Calculated properties

CsTlH (R-3m) was studied in r²SCAN, where its theoretical density equals 5.66 g/cc, its decomposition energy ΔEd (compound minus competing phases) equals -12 meV per atom, its atomisation energy per atom equals 1.89 eV atom⁻¹ and its total density of states (TDOS) at EF equals 0.06 per eV per atom. KPt2B2 (I4/mmm) was studied in r²SCAN, where its theoretical density equals 7.99 g/cc, its decomposition energy ΔEd (compound minus competing phases) equals 329 meV per atom, its atomisation energy per atom equals 5.03 eV atom⁻¹ and its total density of states (TDOS) at EF equals 0.52 per eV per atom.